First-principles data

| Crystal | Space group | System | Theory | Remark | Nb 3d core-level binding energy shift relative to substitutional Nb on the Sn site in charge state +1 [eV] |
|---|---|---|---|---|---|
| rutile SnO$_{2}$ | P4$_{2}$/mnm | nearest-neighbor $\mathrm{Nb_{Sn}}$–$\mathrm{Ga_{Sn}}$ pair, charge 0, atom: Nb with 6 O at 1.92 to 2.08 Å, part of the defect | PBEsol ΔSCF on r2SCAN geometries | such values missed their lab check, which had only other elements; less sure, as charge may have moved towards the hole | -0.52 |